Simulation summary

r²SCAN with semicore states predicts that an O atom (bonded to 1 In and 2 Ga at 1.79 to 2.23 Å) in amorphous InGaZnO4 (cooled at 3 K/ps) (defect-free, quenched sample 5) (remark: such values missed their lab check; a learned potential made the glass) has a nuclear quadrupole coupling constant C_Q of ¹⁷O of 5.47 MHz.

HSE gives O interstitial in amorphous In-Ga-O (In:Ga = 1:2) (at a site where it rests at charge 0 as a peroxide ion, with O bonded to Ga at 1.95 Å, In at 2.31 Å, In at 2.54 Å, and O bonded to In at 2.19 Å, In at 2.22 Å, In at 2.49 Å) (remark: a learned potential made the glass; not checked against measurements, and a related check on crystals missed; the RPA puts such levels lower in energy; one site in one model) a transition level ε(0/2-) measured down from the CBM of 1.41 eV.

RPBE//r²SCAN+rVV10 predicts that the reaction Br(g) → Br(surface) on Br/RuAl(110) with 16.0 Br atoms nm⁻² adsorbed on the originally clean surface (surface unit cell of 1.00 nm²) (remark: r2SCAN+rVV10 missed its lab check; a rebuilt layer, which a real surface needn't reach; r2SCAN+rVV10's magnetism here may be an artefact) has an average ΔE of reaction over the coverage range from zero to the present coverage of -1.96 eV.

ωB97M-V//PBE0-D3(BJ) gives gaseous NiCl2(C2H4) an energy of the broken-symmetry singlet relative to the triplet of 44.6 kJ mol⁻¹.